hcp-Ru STGB (10-12)[1-210] with Ge solute, substituting for Ru 2.9 Å from the boundary plane, one solute atom per 0.69 nm²; r2SCAN (remark: this method missed its lab check); segregation energy relative to a substitutional site in bulk Ru (negative = favorable segregation): -0.30 eV